Formula  Symmetry  Method  Volume per atom [Å^3/atom]
Li2InGaSe2Te2  C2  DFT-PBEsol  28
InBi3Se2Te4  Imm2  DFT-PBEsol  30